Calculated properties

MgHfSiO5 (space group Cc) (at 8 GPa) was studied in DFT-PBEsol, where its lowest zone-center optical phonon frequency (negative if imaginary) equals 43.79 1/cm, its mean clamped-ion dielectric constant equals 3.481 and its static refractive index n(0) averaged over directions equals 1.866.
Within SCAN, TaAgCu2 (space group Fm-3m) is found to have a formation energy from the elements of 0.24 eV/atom.
Within DFT (r2SCAN), Al3AsSb2 (space group P3m1, #156) (-0.8% biaxial strain in the (0001) plane) is found to have a lattice constant a of 4.221 Å, a c-axis length of 10.47 Å, a mass per unit volume of 4.103 g/cc, a nearest-neighbor distance averaged over all atoms of 2.558 Å, a minimum first-shell distance around Sb of 2.623 Å and a first-shell Sb bond distance (max.) of 2.669 Å.
Cd2Ge2P3Sb (space group C2, #5) was studied in SCAN (remark: doubtful: it includes the strain energy of another functional's geometry), where its formation energy from the elements equals -0.08 eV/atom.